tetragonal Mn7N2Zn (P4/mmm) by optB86b-vdW → atomic volume 10.6 Å^3/atom
monoclinic Ag8Ge7NbP24Si8 (Cm) by r2SCAN → atomic volume 20.2 Å^3/atom
β-GeTa3 by r²SCAN+rVV10 → atomic volume 17.1 Å^3/atom
triclinic CrGe15Se8Te8 (P1) by r²SCANh → atomic volume 25.7 Å^3/atom
Th3P4-type As4U3 by r²SCAN+rVV10 → atomic volume 22.4 Å^3/atom
hexagonal FeGa2Hf6 (P-62m) by r2SCAN → atomic volume 19.2 Å^3/atom
monoclinic CsO8P2Ta (C2/m) by HSE06 → atomic volume 17.4 Å^3/atom
tetragonal CrO4Ra (I41/a) by r2SCAN → atomic volume 16.6 Å^3/atom
V4Al2CN (P-3m1) by r2SCAN → atomic volume 11.7 Å^3/atom
monoclinic Mo5W11 (Pm) by r2SCAN → atomic volume 15.8 Å^3/atom
monoclinic Ba24O40RuSn7 (C2) by r2SCAN → atomic volume 19.1 Å^3/atom
cubic Cu3O4Y (Pm-3n) by r2SCAN → atomic volume 10.9 Å^3/atom
orthorhombic Nb2TcZr (Immm) by r2SCAN → atomic volume 17.9 Å^3/atom
cubic Al2IrOs (Fm-3m) by r2SCAN → atomic volume 13.4 Å^3/atom
SrNH (Pnma) by r2SCAN → atomic volume 13.9 Å^3/atom
Ba3Pt2Zn2As4 (P-3m1) by r2SCAN → atomic volume 25.2 Å^3/atom